triclinic C13H22O in P-1 by r2SCAN+rVV10 => electron band mass 6.60 m_0
monoclinic monopotassium phosphate in P21 by r²SCAN => electron band mass 0.53 m_0
orthorhombic La2HfO5 in Pnma by r²SCAN => electron band mass 0.62 m_0
orthorhombic Ba2MgSnSe5 in Cmc21 by r2SCAN+rVV10 => electron band mass 0.22 m_0
trigonal CsMgRuCl6 in P312 by r2SCAN+rVV10 => electron band mass 30.00 m_0
tetragonal tripotassium hexafluoronickelate in I4/m by r2SCAN+U => electron band mass 17.00 m_0
tetragonal Rb2SbBr5 in I4mm by r2SCAN+rVV10 => electron band mass 0.88 m_0
tetragonal Cs2TeCl4F2 in I4/mmm by r2SCAN+rVV10 => electron band mass 0.88 m_0
monoclinic GdCrVO6 in Cc by r2SCAN+U => electron band mass 8.30 m_0
monoclinic chromium(III) vanadate in P21 by r2SCAN+U => electron band mass 3.60 m_0
orthorhombic Cu2P8Se3Br2 in Pbcm by r2SCAN+rVV10 => electron band mass 0.82 m_0
tetragonal Li2TlBr3 in P-4m2 by r2SCAN+rVV10 => electron band mass 0.41 m_0
SrInTaO5 in C2/c by r²SCAN => electron band mass 0.48 m_0
triclinic C16H16O2S in P-1 by r2SCAN+rVV10 => electron band mass 5.00 m_0
orthorhombic zinc tantalate in Imm2 by r²SCAN => electron band mass 0.85 m_0
rhombohedral Na3Np3ZrS8 in R-3m by r²SCAN => electron band mass 0.45 m_0
LaCu4In in F-43m by r²SCAN => electron band mass 0.71 m_0
monoclinic Li(H2Se)(SeH) in C2/m by r2SCAN+rVV10 => electron band mass 0.47 m_0
trigonal BaCu3GaS4 in P3221 by r²SCAN => electron band mass 0.20 m_0
rhombohedral ordered RbI0.5Cl0.5 in R-3m by r2SCAN+rVV10 => electron band mass 0.39 m_0
monoclinic Lu3BiO3 in C2/m by r²SCAN => electron band mass 3.20 m_0
C2H6O6S2Zn in Cc by r2SCAN+rVV10 => electron band mass 1.30 m_0
trigonal Rb2GdTmS4 in P-3m1 by r2SCAN+rVV10 => electron band mass 0.68 m_0
orthorhombic Ag3TaF8 in C222 by r2SCAN+rVV10 => electron band mass 0.84 m_0
C8H5BrN2S in P-1 by r2SCAN+rVV10 => electron band mass 4.00 m_0
BaMn2(PO4)2 in R-3 by r2SCAN+U => electron band mass 0.49 m_0
monoclinic RhSBr in C2/m by r2SCAN+rVV10 => electron band mass 0.49 m_0
thorianite (thorium oxide) by r²SCAN => electron band mass 2.00 m_0
orthorhombic CsSm2CuS4 in Cmcm by r2SCAN+rVV10 => electron band mass 0.62 m_0
tetragonal RbPb2Br5 in I4/mcm by r2SCAN+rVV10 => electron band mass 0.54 m_0
trigonal RbLiTcBr6 in P-31c by r2SCAN+rVV10 => electron band mass 9.30 m_0
α-CaCl2·4H2O by r2SCAN+rVV10 => electron band mass 0.45 m_0